Simulation summary

ordered Hf0.5Zr0.5O2 (Pc, monoclinic), Hf-site Cu, polar orthorhombic phase, Hf and Zr in alternate (001) planes, charge +2, spin 3/2, about C1 symmetry, nucleus: Cu with 4 O at 1.80 to 1.87 Å, part of the defect, 2.78 Å from the atom with the most spin; HSE (remark: not checked against measurements; a lower, rearranged state exists); quadrupole coupling eQVzz/h of ⁶³Cu 97.2 MHz; field-gradient asymmetry η 0.13
gas-phase dissociative ionization e⁻ + In(OiPr) → In + OiPr⁺ (rearranged) + 2 e⁻; r2SCAN-D4//ωB97X-D3(BJ) (remark: not checked against measurements); thermochemical threshold energy at 0 K 9.05 eV
InGaZnO4 (P2/m, monoclinic), Ga self-interstitial, cation-ordered cell, minimum-energy defect configuration for every charge state; HSE (remark: the same atoms are lower as another defect; not checked against measurements); relaxation volume (charge +3, Fermi level at the valence band top) 24.0 Å³; relaxation volume (charge +3, Fermi level at the conduction band bottom) 35.0 Å³; slope of the formation energy with tensile biaxial strain in the (001) plane (charge +3, Fermi level at the valence band top) 278 meV/%; slope of the formation energy with tensile strain under uniaxial stress along [100] (charge +3, Fermi level at the valence band top) 47 meV/%
free pair of neutral oxygen and nickel atoms, energies in the center-of-mass system, collision at zero impact parameter, lowest state found; scalar-relativistic LDA (remark: not checked against measurements); distance of closest approach (at 1 eV) 1.191 Å; distance of closest approach (at 3 eV) 1.157 Å; distance of closest approach (at 10 eV) 1.071 Å; distance of closest approach (at 30 eV) 0.933 Å; distance of closest approach (at 100 eV) 0.730 Å; distance of closest approach (at 300 eV) 0.551 Å
one adsorbed H atom on the bare (100) surface of TiN; transition-state theory on rev-vdW-DF2 with r2SCAN+rVV10's prefactor (remark: the same calculation in r2SCAN+rVV10 missed its lab check on barriers); rate per path of hopping in the easiest direction (25 °C) 180000 s⁻¹; rate per path of hopping in the easiest direction (100 °C) 6.5e+06 s⁻¹; rate per path of hopping in the easiest direction (250 °C) 4e+08 s⁻¹; rate per path of hopping in the easiest direction (400 °C) 3.9e+09 s⁻¹
splitting of RuH(PF2)2(PF3)* into co-products RuH(PF2)(PF3)* and PF2* on the (0001) face of ruthenium; RPBE//rev-vdW-DF2 (remark: this method puts whole depositions too far uphill); reaction energy (each species adsorbed separately) 0.20 eV
gas-phase reaction Sc(Me-amd)3 → Sc(Me-amd)2(CH3) + CH3NCNCH3, Me-amd: N,N'-dimethylacetamidinate; r2SCAN+rVV10//PBE0-D3(BJ) (remark: the same calculation in ωB97M-V missed its lab check on main-group barriers; the saddle lies below the separated products; a bond opens before this saddle, over an unknown barrier); activation enthalpy at 298 K (one step) 231.5 kJ/mol
Ni(dmap) adsorbed on Al/Ni-terminated NiAl(110), dmap: 1-dimethylamino-2-propoxide; optB88-vdW//rev-vdW-DF2 (remark: the same calculation in rev-vdW-DF2 missed its lab check); formation energy (against Ni(s), CH4(g), H2O(g), NH3(g) and H2(g)) 3.20 eV
oxygen vacancy in amorphous In–Ga–Zn–O (In:Ga:Zn = 1:1:4), Fermi energy at EC, chemical potential set by ½O2; HISS (remark: a learned potential made the glass; not checked against measurements); standard deviation over sites of the formation energy (charge +2) 0.69 eV
the Σ81 (778)[1-10] symmetric tilt grain boundary in bcc W; r²SCAN (remark: not checked against measurements); work of separation to the crystal's plain, relaxed faces 5.07 J/m²; work of cleaving the perfect crystal on the boundary's planes 7.76 J/m²
the gas-phase abstraction HfI4 + CH3 → HfI3 + CH3I; ωB97X-D3(BJ); Hf-I distance (reacting bond in the first reactant) 2.64 Å; Hf-I Mayer bond order (reacting bond in the first reactant) 1.26; Hirshfeld charge on the Hf in the first reactant 0.39 e
a-ZrO2, reaction Zr-O + H2 → Zr-H + H-O of one molecule with one Zr-O bond, 3-bond average, typical sites; rev-vdW-DF2 on r2SCAN+rVV10 geometries (remark: barely checked against measurements; a learned potential made the glass; probably about 0.2 eV too low, to judge by coupled cluster on molecules; the search is unsure in glasses with a metal; at some sites the attacked bond doesn't fully break); transition-state energy (relative to the free gas and the empty glass) 2.27 eV
diamond cubic Si, substitutional Zn, -2 charge state, 1 × 10²⁰ defects per cm³, excluding phonon scattering by free carriers; PBEsol (partly with r2SCAN force constants) + T-matrix and Boltzmann transport (remark: the same calculation in r2SCAN missed its lab check on dopants that give free carriers); lattice thermal conductivity at 300 K (free paths limited by boundaries to 20 nm) 11.6 W/(m K); lattice thermal conductivity at 300 K (free paths limited by boundaries to 100 nm) 21.7 W/(m K); lattice thermal conductivity at 300 K (free paths limited by boundaries to 1000 nm) 36.3 W/(m K)
a-SiO2 slab with 4.1 surface OH per nm², reaction O-H* + SiH3(NiPr2) → O-SiH3* + HNiPr2 (SiH3(NiPr2) = (diisopropylamino)silane), in-plane cell area 1.45 nm²; r2SCAN+rVV10 (remark: one patch of a glass that a learned potential made; the reference surface relaxed to a lower form; the slab has a lower form); length of the new Si-O bond in the product 1.66 Å
SiCl3_ad → SiCl2_ad + Cl_ad on IrSi (011) (Si-terminated, axes b < a < c); rev-vdW-DF2; Cl-Si distance in the transition state (breaking bond) 2.49 Å; magnitude of the transition state's imaginary frequency (rigid slab) 83 cm-1; net Bader charge on the adsorbate in the transition state -0.01 e; zero-point correction to the forward barrier -0.01 eV
the gas-phase ion-pair formation e⁻ + MnCl(CO) → Mn(CO)⁺ + Cl⁻ + e⁻; B2GP-PLYP-D3(BJ)//ωB97X-D3(BJ) (remark: not checked against measurements; spin-contaminated); thermochemical threshold energy at 0 K 7.03 eV
monoclinic HfO2 (P21/c), Ni on Hf's site, charge -1, spin 1/2, about C1 symmetry, nucleus: O with 2 Hf at 2.01 to 2.08 Å and 1 Ni at 2.14 Å, 2.14 Å from the atom with the most spin; r2SCAN on HSE06 geometries (remark: the ground state is unsure; in a test radical the isotropic part was over 25% off the all-electron value); isotropic ¹⁷O hyperfine coupling a -61.3 MHz; axial ¹⁷O hyperfine coupling b (A∥ = a + 2b) -13.8 MHz
wurtzite AlN with 8.33% Zn and 8.33% Zr on the cation sublattice, (0001)-oriented film at +3% biaxial strain, single Al40Zn4Zr4N48 special quasirandom structure; r2SCAN+rVV10 (remark: not checked against measurements); lattice constant a 3.260 Å; lattice constant c 4.894 Å
reaction SnH2Br(g) + e⁻ → SnHBr⁺(g) + H⁻(g) + e⁻; CCSD(T)//ωB97X-D3(BJ) (remark: not checked against measurements); thermochemical threshold energy at 0 K 9.84 eV
In-Ga-Zn oxide (amorphous, 5:1:6 metal atomic ratio), O atom (neighbours Zn at 1.90 Å (which has 3 O), Zn at 2.00 Å (4 O), In at 2.05 Å (4 O); 2.77 Å from the defect) at an O vacancy holding one H (charge 0; as H on metal; the missing O was bonded to 1 In and 3 Zn; nearest metals Zn at 1.9 Å, Zn at 2.0 Å, In at 2.2 Å, Zn at 2.2 Å and Zn at 3.1 Å); HSE06 on r2SCAN geometries (remark: a learned potential made the glass; it may ionize in a larger cell; this form is never the stable one in HSE06); net s spin on the atom (in its PAW sphere) 0.007 electrons; net p spin on the atom (in its PAW sphere) 0.016 electrons
the gas-phase dissociative ionization e⁻ + InMe(NCO) → InMe⁺ + NCO + 2 e⁻; B2GP-PLYP-D3(BJ)//ωB97X-D3(BJ) (remark: not checked against measurements); thermochemical threshold energy at 0 K 10.02 eV
adsorbate-free Si0.5Ge0.5(100) with p(2×2) dimer buckling, recoil ejection of Ge from the surface, kick along the outward normal to the Ge atom, which has 2 Ge-Ge and 1 Ge-Si bonds to the surface and is outermost, 1.22 nm² cell at 0 K; r2SCAN molecular dynamics (remark: not checked against measurements); threshold recoil energy 7.32 eV; ratio of the threshold recoil energy to the frozen-atom removal energy 1.34
HfO2 + 6.25 at.% Sc + 6.25 at.% Nb (cation basis), orthorhombic Pbca, antipolar, zero external stress, random alloy modelled by one Hf28Sc2Nb2O64 SQS; r2SCAN+rVV10; mean Bader charge of Sc 2.14 e; mean Bader charge of Hf 2.73 e; mean Bader charge of Nb 2.89 e; mean Bader charge of O -1.35 e
a-GaZnO (Ga:Zn = 1:1), O atom (neighbours Ga at 1.83 Å (which has 4 O), Ga at 1.85 Å (4 O), Zn at 1.99 Å (4 O); 2.5 Å from the defect) at interstitial H (charge -1; as H on metal; nearest metals Zn at 1.6 Å, Zn at 1.9 Å, Ga at 2.2 Å, Ga at 3.0 Å and Ga at 3.1 Å); HSE06 on r2SCAN geometries (remark: such values missed their lab check; a learned potential made the glass; usually not the lowest form at this charge); quadrupole coupling C_Q of ¹⁷O 5.45 MHz; field-gradient asymmetry η 0.61
α-AlF3, (11-20) surface, reaction Al* + F* + CH4(g) → Al(CH3)* + HF(g) at a top Al atom (originally bonded to 5 F), 1.39 nm² slab cell; ωB97M-V//r2SCAN+rVV10 (remark: not checked against measurements); reaction energy of the ligand's uptake 1.78 eV
Pbcn-phase Hf0.5Zr0.5O2 with Ti substituting 6.25% of the cations, zero external stress, random alloy modelled by one Hf15Zr15Ti2O64 SQS; GGA-PBEsol (remark: not checked against measurements); shortest edge of the pseudocubic cell 4.924 Å; middle edge of the pseudocubic cell 5.175 Å; longest edge of the pseudocubic cell 5.674 Å
AlN:Mg,Ta (8.33 and 4.17 cat%, respectively), layered hexagonal structure with the layers fixed flat, zero external stress, random alloy modelled by one Al42Mg4Ta2N48 SQS; r²SCAN (remark: not checked against measurements); lattice constant a 3.331 Å; lattice constant c 4.174 Å
the reaction SiHCl* → SiCl* + H* on Mo(321); harmonic transition-state theory on rev-vdW-DF2 (remark: this method missed its lab check on barriers); log10 of the forward rate constant in s⁻¹ (200 °C) 12.9; log10 of the forward rate constant in s⁻¹ (300 °C) 13.0; log10 of the forward rate constant in s⁻¹ (400 °C) 13.0; log10 of the backward rate constant in s⁻¹ (300 °C, per site at unit coverages) 8.3
2H-MoTe2 (P63/mmc), Si on Te's site, with the pure elements as reservoirs; HSE (remark: a lower state may be missing; not checked against measurements); formation energy with Fermi level at valence band top (charge -1) 2.56 eV
periclase (MgO), O-site S, overall spin moment 0 μB when the defect charge is +2, 1 μB when it is +1; HISS (remark: a lower electronic state was found; one vibration describes it poorly; such values missed their lab check); Huang Rhys factor (charge +2, from the geometry of charge +1) 28; effective phonon energy (charge +2, along the +2/+1 configuration coordinate) 78 meV; Huang Rhys factor (charge +1, from the geometry of charge +2) 99; effective phonon energy (charge +1, along the +2/+1 configuration coordinate) 36 meV; emission width at 0 K (electron capture at charge +2) 0.89 eV
RuSi (Pm-3m, cubic); r²SCAN (remark: not checked against measurements); bulk ballistic conductance per area at 300 K (along [111]) 0.435 ×10¹⁵ S/m²
gas-phase dissociation SnHEt2⁻ → SnHEt + C2H5⁻; ωB97M-V//ωB97X-D3(BJ) (remark: not checked against measurements); dissociation energy at 0 K 3.44 eV